Computed values

[r²SCAN+SOC] La4Sb3 (I-43d), r2SCAN structure (remark: without dispersion, so weakly bound layers or chains may lie too far apart): areal ballistic conductance for transport normal to the (001) plane = 0.293 ×10¹⁵ S/m², areal ballistic conductance for transport normal to the (110) plane = 0.280 ×10¹⁵ S/m², areal ballistic conductance for transport normal to the (111) plane = 0.285 ×10¹⁵ S/m²
[HSE06+rVV10 on r²SCAN+rVV10 geometries] one Pt atom on free-standing monolayer 1H-MoS2 with one S vacancy in the top face, under 2% biaxial tensile strain (remark: not checked against measurements): ΔE‡ for downward passage through the sheet, relative to the landing site on the upper face = 4.35 eV, energy barrier for penetration through the sheet from below, measured from the landing site = 1.47 eV
[scalar-relativistic PBE0] an isolated pair of neutral Zn and Pb atoms, lowest electronic state found, classical scattering by the repulsive part of the potential, by centre-of-mass energy (remark: not checked against measurements): σMT(E = 100 eV) = 4.82 Å², σMT(E = 300 eV) = 3.13 Å², σMT(E = 1000 eV) = 1.76 Å², σMT(E = 3000 eV) = 0.973 Å²
[PBE0-D3(BJ)/SMD//B3LYP-D4 with no outer waters] conversion of singlet distorted octahedral [Ce(OH)4(H2O)2] to singlet trigonal bipyramidal [Ce(OH)4(H2O)] in aqueous solution, stoichiometry completed with H₂O(l) (remark: not checked against measurements): standard Gibbs energy difference (products − reactants) at 25 °C = 3.6 kJ/mol
[harmonic transition-state theory on rev-vdW-DF2] the reaction CH3CO* + O* → CH2CO* + OH* on Ru(0001) (remark: this method missed its lab check on barriers; the barrier may be too low, as DFT didn't follow the whole path): log10 of the forward rate constant in site⁻¹ s⁻¹ at 200 °C and unit coverages = -1.9, log10 of the forward rate constant in site⁻¹ s⁻¹ at 300 °C and unit coverages = 0.5, log10 of the forward rate constant in site⁻¹ s⁻¹ at 400 °C and unit coverages = 2.2, log10 of the reverse rate constant in s⁻¹ at 300 °C, per site at unit coverages = 5.4
[r²SCAN+rVV10] hydrogen-free a-SiOC containing 9 at.% carbon (Si42C10O64 cell), one HCl molecule (remark: not checked against measurements; the glass is a bond-switching model; for the intact gas, which may also react with the glass; in some cells the top is approximate, as no saddle converged): median of ETS − E_gas for permeation over 5 cells (TS: highest point of the easiest path through the glass, gas: free-gas reference state) = 0.63 eV, activation energy for permeation with ZPE correction (peak of the most favourable route through the glass, measured from the free gas, median across 5 cells) = 0.72 eV, migration barrier from the lowest-energy site to the highest saddle point on the most favorable path through the glass, median across 5 simulation cells = 1.13 eV, diffusion barrier height ΔE‡ + ΔZPE (highest point of the easiest path through the glass minus the lowest site, median of 5 cells) = 1.17 eV
[dielectric-dependent range-separated hybrid r²SCAN] interstitial Mo inside the layer in free-standing monolayer 2H-MoSe2: preferred charge state when the Fermi level lies at the middle of the band gap = 0.00 e, highest stable charge state = 2 e, lowest stable charge state = -1 e
[optB88-vdW//rev-vdW-DF2] the reaction Al(CH3CH(CH2)CH3)Cl* → Al(CH3CH(CH2)CH3)* + Cl* on Al-terminated θ-CuAl2(001) (remark: the same calculation in rev-vdW-DF2 missed its lab check): activation energy from the adsorbed reactant = 0.50 eV
[PBE0-D3(BJ)//ωB97X-D3(BJ)] gaseous RuS⁺, sextet, cation of: ruthenium monosulfide (remark: the doublet is spin-contaminated, so the true gap may differ much; a ground state's spin is unsure): Eel(doublet) − Eel(sextet) = 0.56 eV
[r²SCAN] a-InZnO (In:Zn = 2:1), In atom (neighbours O at 2.05, 2.08, 2.16, 2.19 and 2.21 Å; nearest metal In at 3.04 Å; 2.76 Å from the defect) at an O vacancy (charge +2; the missing O was bonded to 3 In; nearest metals In at 2.2 Å, In at 2.2 Å, In at 2.8 Å, In at 3.3 Å and In at 3.6 Å) (remark: such values missed their lab check, which had only other elements; a learned potential made the glass; includes a lasting rearrangement of the glass): ¹¹⁵In quadrupolar coupling constant C_Q = 168 MHz, asymmetry ηQ of the quadrupole coupling tensor = 0.34
[ωB97M-V//r²SCAN+rVV10] butanal adsorbed on amorphous Al2O3 with 7.2 OH per nm², molecular adsorption, coverage 0.90 nm⁻² (remark: not checked against measurements; one small patch, and a learned potential made the glass; the surface is metastable, as it has a lower form): adsorbate binding energy Eb (more negative = stronger binding) = -1.22 eV
[r²SCAN on r²SCAN+rVV10 geometries] bare CoSi2(111), ending in a Si-Co-Si trilayer, Si atom (bonded to 2 H and 2 N, and to Co of the surface) of intact adsorbed SiH2(NMe2)2, coverage 0.91 per nm² (remark: partly dissociated, with a bond stretched by over 18%): Q_Bader of Si (ground state) = 2.07 e, Bader charge of Si with the core hole (hole charge included) = 1.28 e, Bader electrons gained by the adsorbate upon core-hole creation (overestimates the charge transfer) = 0.88